Relaxed structures from a DFT study of Ti on Ga's site in GaSb (F-43m)

They can include metastable forms and reference structures, such as a clean host or a free molecule. Learned potentials proposed many of the starting structures, and made any amorphous part.

A periodic cell (Ga127Sb128Ti, net moment 1 μB), relaxed in HSE06:
256
Lattice="-12.2812 12.2812 12.2812 12.2812 -12.2812 12.2812 12.2812 12.2812 -12.2812" pbc="T T T"
Sb 10.746 10.746 -10.745
Ga 9.211 9.21 -9.211
Sb 10.746 7.675 -7.675
Ga 15.353 6.143 -6.139
Ga 6.14 9.209 -6.142
Ga 12.28 9.211 -6.141
Ga 9.206 12.282 -6.145
Ga 6.14 15.353 -6.142
Sb 4.602 4.611 -4.6
Sb 10.746 4.605 -4.606
Sb 16.887 4.605 -4.606
Sb 7.674 7.674 -4.607
Sb 13.815 7.676 -4.606
Sb 4.606 10.746 -4.607
Sb 10.737 10.745 -4.612
Sb 7.674 13.817 -4.607
Sb 4.606 16.888 -4.607
Ga 15.353 3.071 -3.068
Ga 21.488 3.071 -3.068
Ga 6.141 6.143 -3.068
Ga 12.28 6.14 -3.07
Ga 3.072 9.21 -3.072
Ga 9.207 9.21 -3.072
Ga 6.14 12.281 -3.072
Ga 12.266 12.284 -3.081
Ga 3.073 15.353 -3.072
Ga 6.139 18.42 -3.068
Sb 13.792 10.744 -1.552
Sb 4.604 1.534 -1.536
Sb 10.746 1.535 -1.536
Sb 16.887 1.536 -1.532
Sb 23.019 1.536 -1.528
Sb 1.534 4.606 -1.534
Sb 7.674 4.603 -1.537
Sb 13.815 4.605 -1.535
Sb 4.606 7.676 -1.534
Sb 10.74 7.673 -1.537
Sb 16.883 7.671 -1.54
Sb 1.54 10.745 -1.537
Sb 7.674 10.746 -1.536
Sb 4.606 13.817 -1.536
Sb 10.74 13.817 -1.537
Sb 1.54 16.889 -1.537
Ga 3.069 0 -0.001
Ga 9.211 0 -0.001
Ga 15.355 0.001 0.005
Ga 21.487 -0.001 0.005
Ga -0.001 3.07 0.001
Ga 6.14 3.069 -0.001
Ga 12.28 3.07 0
Ga 18.421 3.072 0.002
Ga 3.073 6.139 0
Ga 9.207 6.138 -0.001
Ga 15.348 6.14 0.002
Ga 0.006 9.209 -0.002
Ga 6.14 9.211 0
Ga 12.272 9.209 -0.001
Ga 3.072 12.281 -0.001
Ga 9.208 12.281 -0.001
Ga 0.008 15.353 -0.001
Ga 6.14 15.351 0.001
Ga 3.073 18.424 -0.001
Ga 0 21.493 0
Sb 4.606 -1.532 1.534
Sb 10.745 -1.535 1.535
Sb 16.887 -1.537 1.538
Sb 1.535 1.535 1.535
Sb 7.674 1.533 1.534
Sb 13.816 1.535 1.536
Sb 19.955 1.537 1.538
Sb -1.535 4.606 1.536
Sb 4.606 4.603 1.535
Sb 10.737 4.598 1.534
Sb 16.885 4.607 1.536
Sb 1.54 7.673 1.535
Sb 7.674 7.674 1.535
Sb 13.792 7.658 1.533
Sb -1.526 10.744 1.533
Sb 4.606 10.746 1.535
Sb 10.741 10.746 1.535
Sb 1.539 13.817 1.535
Sb 7.674 13.817 1.535
Sb -1.512 16.904 1.533
Sb 4.606 16.888 1.535
Sb 1.543 19.964 1.534
Ga 3.074 -3.065 3.071
Ga 9.206 -3.065 3.07
Ga 15.35 -3.071 3.071
Ga -0.001 0 3.071
Ga 6.14 0 3.071
Ga 12.281 0 3.071
Ga 18.421 0 3.071
Ga -3.07 3.072 3.071
Ga 3.074 3.065 3.07
Ga 9.206 3.065 3.071
Ga 15.35 3.072 3.071
Ga 0.014 6.129 3.068
Ga 6.14 6.139 3.071
Ga 12.266 6.129 3.073
Ga -3.039 9.189 3.075
Ga 3.072 9.21 3.071
Ga 9.208 9.21 3.071
Ga 15.319 9.189 3.066
Ga 0.004 12.281 3.071
Ga 6.14 12.281 3.071
Ga 12.276 12.281 3.071
Ga -3.039 15.373 3.066
Ga 3.072 15.353 3.071
Ga 0.014 18.433 3.073
Sb 4.606 -4.603 4.606
Sb 10.737 -4.598 4.607
Sb 16.885 -4.607 4.605
Sb 1.534 -1.535 4.606
Sb 7.674 -1.532 4.608
Sb 13.816 -1.535 4.605
Sb 19.955 -1.537 4.603
Sb -1.536 1.536 4.605
Sb 4.606 1.533 4.607
Sb 10.745 1.535 4.606
Sb 16.887 1.537 4.603
Sb -4.605 4.607 4.605
Sb 1.543 4.598 4.607
Sb 7.674 4.603 4.607
Sb 13.815 4.606 4.606
Sb -1.512 7.659 4.608
Sb 4.606 7.674 4.606
Sb 10.74 7.673 4.607
Sb -4.545 10.714 4.636
Sb 1.539 10.746 4.606
Sb 7.674 10.746 4.606
Sb 13.806 10.743 4.608
Sb -1.526 13.819 4.608
Sb 4.606 13.817 4.606
Sb 10.741 13.817 4.606
Sb -4.604 16.883 4.602
Sb 1.54 16.889 4.607
Ga 9.207 -6.138 6.142
Ga 15.348 -6.14 6.139
Ga 6.14 -3.069 6.143
Ga 12.28 -3.07 6.141
Ga 3.069 0 6.142
Ga 9.211 0 6.142
Ga 15.355 -0.001 6.136
Ga 0 3.07 6.141
Ga 6.14 3.069 6.143
Ga 12.281 3.07 6.141
Ga -3.068 6.14 6.139
Ga 3.073 6.139 6.142
Ga 9.208 6.139 6.142
Ga 15.352 6.143 6.139
Ga -6.139 9.204 6.148
Ga 0.008 9.209 6.142
Ga 6.14 9.211 6.141
Ga 12.274 9.209 6.143
Ga 3.072 12.281 6.142
Ga 9.208 12.281 6.142
Ga -6.144 15.358 6.148
Ga 0.006 15.353 6.143
Ga 6.14 15.351 6.141
Ga -3.072 18.419 6.139
Ga -3.039 12.277 6.162
Sb 10.74 -7.673 7.679
Sb 7.674 -4.603 7.678
Sb 13.815 -4.605 7.676
Sb 4.604 -1.534 7.678
Sb 10.746 -1.535 7.677
Sb 1.534 1.535 7.677
Sb 7.676 1.534 7.678
Sb 13.824 1.536 7.669
Sb -1.535 4.605 7.677
Sb 4.606 4.603 7.678
Sb 10.746 4.606 7.676
Sb -4.603 7.671 7.681
Sb 1.54 7.673 7.679
Sb 7.674 7.676 7.676
Sb 13.815 7.677 7.675
Sb -1.513 10.744 7.693
Sb 4.606 10.746 7.678
Sb 10.74 10.745 7.679
Sb -4.604 13.812 7.672
Sb 1.54 13.817 7.678
Sb 7.674 13.817 7.677
Ga 15.348 -9.212 9.212
Ga 6.141 -6.142 9.209
Ga 12.28 -6.14 9.212
Ga 3.067 -3.069 9.211
Ga 9.209 -3.069 9.214
Ga 6.14 0 9.213
Ga 12.295 -0.002 9.2
Ga -3.074 3.071 9.209
Ga 3.071 3.069 9.214
Ga 9.213 3.069 9.211
Ga 0 6.14 9.212
Ga 6.139 6.143 9.21
Ga 12.281 6.141 9.211
Ga -9.211 9.212 9.208
Ga -3.068 9.213 9.211
Ga 3.073 9.21 9.213
Ga 9.208 9.21 9.213
Ga -6.141 12.281 9.209
Ga 0.014 12.284 9.222
Ga 6.14 12.281 9.213
Ga 12.266 12.279 9.223
Ga -3.072 15.35 9.208
Sb 7.674 -7.674 10.748
Sb 10.746 -4.604 10.747
Sb 10.769 1.538 10.73
Sb -4.607 4.605 10.747
Sb 1.534 4.605 10.747
Sb 7.678 4.61 10.742
Sb -7.676 7.678 10.745
Sb -1.535 7.676 10.747
Sb 4.606 7.674 10.749
Sb 10.746 7.676 10.746
Sb -10.747 10.746 10.745
Sb -4.605 10.747 10.745
Sb 7.674 10.746 10.749
Sb 7.677 -1.531 10.75
Sb 4.603 1.531 10.75
Sb 1.543 10.745 10.754
Ga 9.21 -6.138 12.283
Ga 6.137 -3.077 12.275
Ga 3.038 -0.004 12.26
Ga 9.242 0.004 12.26
Ga -0.007 3.072 12.28
Ga 6.143 3.077 12.275
Ga -3.074 6.143 12.281
Ga 3.071 6.138 12.283
Ga 9.213 6.141 12.283
Ga -6.141 9.213 12.28
Ga 0 9.211 12.282
Ga 6.14 9.209 12.283
Sb 7.677 -4.602 13.821
Sb 4.543 -1.567 13.786
Sb 1.525 1.538 13.814
Sb 7.737 1.567 13.786
Sb -1.541 4.608 13.816
Sb 4.603 4.602 13.821
Sb -4.607 7.678 13.816
Sb 1.534 7.675 13.817
Sb 7.676 7.674 13.818
Ga -0.015 6.152 15.349
Ga 6.14 -6.139 15.352
Ti 6.14 0 15.352
Ga -3.073 3.072 15.352
Ga 3.037 3.092 15.356
Ga -6.141 6.143 15.352
Ga 6.14 6.139 15.352
Sb 4.603 -4.602 16.883
Sb 4.543 1.567 16.918
Sb -4.607 4.607 16.887
Sb 1.511 4.623 16.889
Ga 3.038 0.004 18.443
Ga -0.009 3.072 18.424
Sb 4.603 -1.531 19.953
Sb 1.511 1.537 19.974

A periodic cell (Ga127Sb128Ti, charge -1, net moment 2 μB), relaxed in HSE06:
256
Lattice="-12.2812 12.2812 12.2812 12.2812 -12.2812 12.2812 12.2812 12.2812 -12.2812" pbc="T T T"
Sb 10.745 10.745 -10.746
Ga 12.277 9.208 -6.144
Ga 9.203 12.28 -6.148
Ga 6.142 15.355 -6.141
Sb 4.602 4.63 -4.58
Sb 7.674 7.673 -4.606
Sb 13.813 7.673 -4.61
Sb 4.605 10.745 -4.606
Sb 10.734 10.744 -4.617
Sb 7.675 13.816 -4.606
Sb 4.606 16.888 -4.606
Ga 21.488 3.072 -3.067
Ga 12.277 6.137 -3.074
Ga 18.418 6.125 -3.085
Ga 6.137 6.156 -3.055
Ga 3.066 9.214 -3.067
Ga 9.207 9.208 -3.073
Ga 15.347 9.207 -3.072
Ga 6.14 12.281 -3.07
Ga 12.265 12.278 -3.086
Ga 3.073 15.353 -3.073
Ga 6.143 18.406 -3.055
Sb 16.885 7.652 -1.559
Sb 13.791 10.745 -1.56
Sb 10.745 1.535 -1.536
Sb 16.887 1.535 -1.535
Sb 23.016 1.536 -1.525
Sb 1.53 4.609 -1.531
Sb 7.674 4.605 -1.537
Sb 13.813 4.601 -1.538
Sb 4.603 7.687 -1.524
Sb 10.742 7.673 -1.537
Sb 7.676 10.746 -1.535
Sb 4.604 13.815 -1.535
Sb 1.539 16.889 -1.538
Sb 7.677 16.875 -1.524
Ga 15.357 0 0.007
Ga 21.485 -0.001 0.006
Ga -0.005 3.072 0.003
Ga 6.138 3.07 -0.003
Ga 12.278 3.067 -0.001
Ga 18.419 3.074 0
Ga 3.067 6.144 0.003
Ga 9.208 6.138 -0.002
Ga 15.348 6.139 -0.004
Ga 6.14 9.217 0.007
Ga 12.28 9.207 -0.003
Ga 3.065 12.283 0
Ga 9.215 12.278 0
Ga 6.14 15.344 0.007
Ga 3.073 18.424 -0.002
Ga 0.002 21.495 -0.002
Sb 4.608 -1.533 1.532
Sb 10.745 -1.535 1.535
Sb 16.889 -1.538 1.538
Sb 1.535 1.534 1.534
Sb 7.672 1.532 1.533
Sb 13.816 1.536 1.536
Sb 19.953 1.537 1.538
Sb -1.538 4.608 1.535
Sb 4.605 4.605 1.534
Sb 10.735 4.595 1.534
Sb 16.887 4.61 1.536
Sb 1.531 7.677 1.535
Sb 7.676 7.676 1.536
Sb 13.792 7.651 1.534
Sb 4.602 10.749 1.538
Sb 10.75 10.746 1.536
Sb 1.529 13.816 1.535
Sb 7.678 13.812 1.538
Sb -1.512 16.911 1.534
Sb 4.604 16.885 1.536
Sb 1.545 19.967 1.534
Ga 15.334 9.194 3.04
Ga 3.076 -3.065 3.07
Ga 9.203 -3.064 3.071
Ga 15.351 -3.074 3.072
Ga -0.001 -0.001 3.07
Ga 6.139 0 3.07
Ga 12.28 0 3.071
Ga 18.421 -0.001 3.07
Ga -3.072 3.074 3.072
Ga 3.076 3.063 3.07
Ga 9.203 3.063 3.07
Ga 15.352 3.074 3.069
Ga 0.014 6.125 3.073
Ga 6.139 6.141 3.07
Ga 12.266 6.125 3.068
Ga -3.054 9.194 3.101
Ga 3.065 9.212 3.072
Ga 9.215 9.211 3.068
Ga -0.013 12.282 3.071
Ga 6.14 12.28 3.07
Ga 3.065 15.35 3.068
Ga 0.014 18.436 3.068
Sb 4.605 -4.606 4.606
Sb 10.734 -4.595 4.607
Sb 1.535 -1.535 4.606
Sb 7.671 -1.532 4.608
Sb 13.816 -1.536 4.605
Sb 19.952 -1.539 4.602
Sb -1.537 1.535 4.604
Sb 4.607 1.532 4.608
Sb 10.745 1.535 4.606
Sb 16.889 1.537 4.602
Sb -4.606 4.609 4.605
Sb 1.545 4.595 4.606
Sb 7.674 4.605 4.606
Sb 13.817 4.607 4.605
Sb -1.511 7.652 4.607
Sb 4.604 7.677 4.604
Sb 10.748 7.677 4.605
Sb 1.529 10.746 4.605
Sb 7.678 10.749 4.602
Sb -1.548 13.816 4.605
Sb 4.602 13.812 4.602
Sb 1.532 16.885 4.605
Sb -1.537 19.954 4.605
Sb -4.554 10.694 4.659
Ga 9.207 -6.138 6.143
Ga 15.346 -6.138 6.145
Ga 6.137 -3.07 6.144
Ga 12.276 -3.067 6.143
Ga 18.418 -3.074 6.14
Ga 3.07 -0.002 6.144
Ga 9.209 0.002 6.144
Ga 15.358 0 6.134
Ga 0.002 3.067 6.142
Ga 6.141 3.07 6.144
Ga 12.284 3.072 6.137
Ga -3.066 6.139 6.145
Ga 3.073 6.138 6.142
Ga 9.212 6.144 6.137
Ga 15.36 6.149 6.133
Ga 0.001 9.207 6.145
Ga 6.14 9.218 6.133
Ga 12.29 9.218 6.133
Ga 3.065 12.279 6.14
Ga 9.214 12.282 6.14
Ga -0.009 15.344 6.134
Ga 6.14 15.344 6.133
Ga -3.079 18.413 6.134
Ga 3.067 18.418 6.137
Ga -6.11 9.194 6.16
Ga -3.053 12.252 6.159
Sb 10.741 -7.673 7.679
Sb 7.674 -4.605 7.678
Sb 13.812 -4.601 7.679
Sb 4.605 -1.534 7.68
Sb 10.743 -1.534 7.678
Sb 1.535 1.534 7.677
Sb 7.674 1.535 7.68
Sb 13.826 1.536 7.665
Sb -1.533 4.601 7.679
Sb 4.605 4.605 7.678
Sb 10.748 4.608 7.672
Sb -4.604 7.651 7.701
Sb 1.538 7.673 7.678
Sb 7.676 7.686 7.664
Sb 13.82 7.678 7.672
Sb -1.511 10.745 7.701
Sb 4.604 10.746 7.675
Sb 10.748 10.746 7.674
Sb -4.607 13.815 7.665
Sb 1.532 13.815 7.675
Sb 7.676 13.815 7.675
Sb -1.539 16.884 7.673
Sb 4.604 16.875 7.665
Ga 15.346 -9.207 9.214
Ga 12.275 -6.136 9.216
Ga 9.201 -3.062 9.22
Ga 6.139 0.001 9.222
Ga 12.295 0.003 9.196
Ga -3.069 3.066 9.214
Ga 3.077 3.062 9.219
Ga 9.213 3.075 9.209
Ga 0.004 6.136 9.215
Ga 12.285 6.145 9.206
Ga 6.142 6.156 9.195
Ga -9.203 9.218 9.202
Ga -3.066 9.207 9.213
Ga 3.073 9.208 9.214
Ga 9.212 9.214 9.207
Ga -6.141 12.281 9.201
Ga 0.014 12.279 9.227
Ga 6.14 12.281 9.21
Ga 12.266 12.283 9.226
Ga -3.078 15.344 9.203
Ga 3.068 15.348 9.208
Sb 7.674 -7.674 10.747
Sb 10.741 -4.601 10.749
Sb 13.812 -1.534 10.747
Sb -1.533 1.534 10.747
Sb 10.769 1.537 10.721
Sb 1.538 4.601 10.75
Sb 7.676 4.63 10.722
Sb -7.675 7.676 10.744
Sb 4.605 7.673 10.747
Sb 10.748 7.679 10.743
Sb -10.746 10.746 10.744
Sb -4.606 10.746 10.742
Sb 7.674 10.745 10.746
Sb -7.676 13.816 10.742
Sb 7.673 -1.533 10.759
Sb 4.606 1.534 10.758
Sb -1.532 7.672 10.75
Sb 1.545 10.744 10.757
Ga 9.202 -6.132 12.289
Ga 6.109 -3.087 12.265
Ga 12.27 -3.062 12.289
Ga 3.053 -0.03 12.264
Ga 9.226 0.032 12.264
Ga 0.008 3.062 12.289
Ga 6.17 3.088 12.265
Ga 12.282 3.075 12.277
Ga -3.069 6.137 12.285
Ga 3.077 6.132 12.289
Ga 9.214 6.142 12.277
Ga -6.139 9.211 12.278
Ga 0.002 9.208 12.285
Ga 6.141 9.207 12.281
Ga -9.211 12.282 12.277
Ga -3.071 12.279 12.278
Sb 7.674 -4.593 13.818
Sb 4.553 -1.586 13.766
Sb 10.732 -1.532 13.818
Sb 1.547 1.533 13.818
Sb 7.726 1.587 13.765
Sb -1.533 4.604 13.817
Sb 4.606 4.594 13.819
Sb -4.606 7.675 13.816
Sb 1.535 7.673 13.817
Sb 7.674 7.671 13.816
Ga 9.227 3.088 15.322
Ga 9.209 9.206 15.349
Ga 6.14 -6.129 15.352
Ga 0.012 0 15.352
Ti 6.141 0 15.353
Ga -3.067 3.069 15.353
Ga 3.052 3.087 15.383
Ga -6.141 6.14 15.351
Ga 6.14 6.129 15.352
Ga -0.016 6.155 15.355
Sb 4.608 -4.593 16.886
Sb 1.547 -1.534 16.886
Sb -1.531 1.534 16.886
Sb 4.554 1.588 16.939
Sb -4.605 4.604 16.886
Sb 1.51 4.63 16.889
Sb 7.673 4.594 16.886
Sb 4.604 7.671 16.886
Ga 3.053 0.031 18.439
Ga -0.003 3.074 18.427
Ga 6.109 3.088 18.441
Sb 4.607 -1.533 19.946
Sb 1.51 1.536 19.981

A periodic cell (Ga127Sb128Ti, net moment 1 μB), relaxed in DD-r2SCAN (6.5% exact exchange):
256
Lattice="-12.2437 12.2437 12.2437 12.2437 -12.2437 12.2437 12.2437 12.2437 -12.2437" pbc="T T T"
Sb 10.713 10.713 -10.713
Ga 9.183 9.181 -9.183
Sb 10.714 7.651 -7.652
Ga 15.307 6.124 -6.121
Ga 12.242 9.183 -6.122
Ga 9.177 12.244 -6.127
Ga 6.122 15.306 -6.124
Sb 4.588 4.597 -4.586
Sb 10.713 4.59 -4.592
Sb 16.835 4.591 -4.592
Sb 7.651 7.651 -4.593
Sb 13.773 7.652 -4.592
Sb 4.592 10.713 -4.594
Sb 10.704 10.712 -4.599
Sb 7.65 13.775 -4.594
Sb 4.592 16.837 -4.593
Ga 15.307 3.062 -3.059
Ga 21.423 3.062 -3.059
Ga 6.122 6.124 -3.059
Ga 12.242 6.121 -3.061
Ga 3.063 9.182 -3.063
Ga 9.179 9.182 -3.063
Ga 6.121 12.244 -3.063
Ga 12.228 12.246 -3.073
Ga 3.064 15.305 -3.063
Ga 9.179 15.305 -3.063
Ga 6.12 18.363 -3.059
Sb 10.714 1.531 -1.531
Sb 16.836 1.531 -1.528
Sb 22.948 1.532 -1.523
Sb 1.529 4.592 -1.53
Sb 7.651 4.589 -1.532
Sb 13.773 4.591 -1.531
Sb 10.707 7.65 -1.533
Sb 16.831 7.647 -1.535
Sb 4.592 7.653 -1.53
Sb 1.535 10.712 -1.533
Sb 7.65 10.713 -1.532
Sb 13.749 10.711 -1.548
Sb 4.592 13.774 -1.532
Sb 10.708 13.775 -1.533
Sb 1.535 16.838 -1.533
Ga 3.059 0 -0.001
Ga 9.183 0 -0.001
Ga 15.309 0.001 0.005
Ga 21.421 -0.001 0.005
Ga -0.001 3.061 0.001
Ga 6.121 3.059 -0.002
Ga 12.242 3.061 0
Ga 18.365 3.063 0.002
Ga 3.063 6.12 -0.001
Ga 9.179 6.12 -0.001
Ga 15.301 6.122 0.002
Ga 0.006 9.181 -0.002
Ga 6.122 9.183 0
Ga 12.234 9.181 -0.002
Ga 3.063 12.244 -0.001
Ga 9.18 12.244 -0.001
Ga 0.009 15.306 -0.002
Ga 6.121 15.304 0
Ga 3.064 18.368 -0.001
Ga 0 21.427 0
Sb 4.592 -1.528 1.529
Sb 10.713 -1.53 1.53
Sb 16.836 -1.532 1.533
Sb 1.53 1.53 1.53
Sb 7.65 1.528 1.529
Sb 13.773 1.531 1.531
Sb 19.894 1.532 1.533
Sb -1.53 4.592 1.531
Sb 4.592 4.589 1.53
Sb 10.704 4.584 1.53
Sb 16.834 4.593 1.532
Sb 1.535 7.65 1.53
Sb 13.749 7.635 1.528
Sb 7.65 7.651 1.53
Sb -1.522 10.711 1.528
Sb 4.592 10.713 1.531
Sb 10.708 10.713 1.531
Sb 1.534 13.774 1.53
Sb 7.651 13.774 1.53
Sb 4.592 16.836 1.53
Sb -1.507 16.853 1.528
Sb 1.538 19.904 1.529
Ga 3.065 -3.056 3.062
Ga 9.177 -3.056 3.06
Ga 15.303 -3.062 3.061
Ga -0.001 0 3.061
Ga 6.121 0 3.061
Ga 12.243 0 3.061
Ga 18.365 0 3.061
Ga -3.06 3.062 3.061
Ga 3.065 3.056 3.06
Ga 9.177 3.056 3.062
Ga 15.303 3.062 3.061
Ga 0.014 6.11 3.059
Ga 6.121 6.12 3.061
Ga 12.228 6.11 3.064
Ga -3.029 9.161 3.067
Ga 3.063 9.182 3.061
Ga 9.18 9.182 3.061
Ga 15.272 9.161 3.055
Ga 0.004 12.244 3.061
Ga 6.121 12.244 3.061
Ga 12.238 12.244 3.061
Ga -3.029 15.326 3.055
Ga 3.063 15.306 3.061
Ga 0.014 18.377 3.063
Sb 4.592 -4.589 4.592
Sb 10.704 -4.584 4.593
Sb 1.53 -1.53 4.592
Sb 7.65 -1.528 4.593
Sb 13.773 -1.531 4.591
Sb 19.894 -1.532 4.589
Sb -1.531 1.531 4.591
Sb 4.592 1.528 4.593
Sb 10.713 1.53 4.592
Sb 16.836 1.532 4.589
Sb -4.591 4.593 4.591
Sb 1.538 4.584 4.593
Sb 7.65 4.589 4.592
Sb 13.772 4.592 4.592
Sb -1.507 7.635 4.594
Sb 10.707 7.65 4.593
Sb 4.592 7.651 4.592
Sb -4.533 10.683 4.622
Sb 1.534 10.713 4.592
Sb 7.651 10.713 4.592
Sb 13.764 10.711 4.594
Sb -1.522 13.777 4.594
Sb 4.592 13.774 4.592
Sb 10.708 13.774 4.592
Sb -4.59 16.831 4.587
Sb 1.535 16.837 4.593
Ga 9.179 -6.12 6.123
Ga 15.301 -6.122 6.12
Ga 6.121 -3.059 6.124
Ga 12.242 -3.061 6.122
Ga 18.365 -3.063 6.12
Ga 3.059 0 6.123
Ga 9.183 0 6.123
Ga 15.309 -0.001 6.117
Ga 0 3.06 6.122
Ga 6.121 3.059 6.124
Ga 12.244 3.061 6.122
Ga -3.058 6.121 6.12
Ga 3.063 6.12 6.123
Ga 9.179 6.12 6.123
Ga 15.305 6.125 6.12
Ga -6.121 9.175 6.13
Ga 0.009 9.181 6.124
Ga 6.121 9.183 6.122
Ga 12.237 9.181 6.124
Ga -3.029 12.238 6.143
Ga 3.063 12.244 6.123
Ga 9.18 12.244 6.123
Ga -6.124 15.312 6.13
Ga 0.006 15.307 6.124
Ga 6.122 15.304 6.122
Ga -3.062 18.363 6.12
Sb 13.782 1.531 7.645
Sb -4.59 13.77 7.649
Sb 10.707 -7.65 7.655
Sb 7.651 -4.589 7.654
Sb 13.773 -4.591 7.653
Sb 4.59 -1.53 7.654
Sb 10.714 -1.53 7.653
Sb 1.529 1.53 7.653
Sb 7.652 1.53 7.654
Sb -1.53 4.591 7.653
Sb 4.592 4.589 7.654
Sb 10.713 4.592 7.652
Sb -4.589 7.647 7.658
Sb 1.535 7.65 7.655
Sb 7.651 7.653 7.652
Sb 13.773 7.653 7.651
Sb -1.507 10.711 7.67
Sb 4.592 10.713 7.654
Sb 10.707 10.712 7.655
Sb 1.535 13.775 7.655
Sb 7.65 13.774 7.654
Ga 15.301 -9.184 9.183
Ga 6.122 -6.124 9.181
Ga 12.242 -6.121 9.184
Ga 3.057 -3.059 9.183
Ga 9.181 -3.059 9.186
Ga 6.121 0 9.185
Ga 12.258 -0.002 9.171
Ga 3.061 3.059 9.186
Ga 9.185 3.059 9.183
Ga 0 6.121 9.183
Ga 6.12 6.124 9.181
Ga 12.244 6.122 9.182
Ga -9.183 9.184 9.18
Ga -3.058 9.184 9.183
Ga 3.063 9.182 9.185
Ga 9.179 9.182 9.185
Ga -6.122 12.244 9.181
Ga 0.014 12.246 9.195
Ga 6.121 12.244 9.185
Ga 12.228 12.241 9.195
Ga -3.062 15.303 9.18
Sb 7.651 -7.651 10.716
Sb 10.713 -4.59 10.714
Sb 7.654 -1.526 10.717
Sb 4.588 1.526 10.717
Sb 10.737 1.533 10.696
Sb -4.593 4.591 10.714
Sb 1.529 4.59 10.714
Sb 7.655 4.596 10.708
Sb -7.652 7.654 10.712
Sb -1.53 7.652 10.714
Sb 4.591 7.651 10.716
Sb 10.713 7.653 10.713
Sb -10.715 10.713 10.712
Sb -4.591 10.714 10.712
Sb 1.538 10.712 10.721
Sb 7.65 10.713 10.716
Sb -7.654 13.773 10.712
Ga 9.181 -6.119 12.246
Ga 6.12 -3.068 12.236
Ga 3.028 -0.006 12.222
Ga 9.214 0.006 12.222
Ga -0.007 3.063 12.242
Ga 6.123 3.068 12.236
Ga -3.064 6.124 12.243
Ga 3.061 6.119 12.245
Ga 9.185 6.122 12.245
Ga -6.122 9.185 12.242
Ga 0 9.183 12.244
Ga 6.121 9.181 12.246
Sb 4.532 -1.561 13.744
Sb 7.71 1.561 13.744
Sb 7.654 -4.588 13.779
Sb 1.52 1.533 13.772
Sb -1.536 4.594 13.773
Sb 4.588 4.588 13.779
Sb -4.593 7.655 13.774
Sb 1.529 7.651 13.774
Sb 7.652 7.65 13.775
Ga 6.121 -6.12 15.305
Ti 6.121 0 15.305
Ga -3.064 3.062 15.305
Ga 3.028 3.082 15.311
Ga -6.122 6.124 15.305
Ga -0.016 6.134 15.302
Ga 6.121 6.12 15.305
Sb 4.588 -4.587 16.831
Sb -4.593 4.593 16.835
Sb 1.505 4.609 16.838
Sb 4.59 7.65 16.834
Sb 4.532 1.561 16.866
Ga 3.028 0.006 18.387
Ga -0.01 3.063 18.368
Sb 4.588 -1.526 19.892
Sb 1.506 1.533 19.914
